Simulation summary

Formula & Space group & Functional & ΔE$_{f}$ [eV/atom] \\
\hline
Ba$_{4}$RuO$_{5}$ & #71 & SCAN & -2.43 \\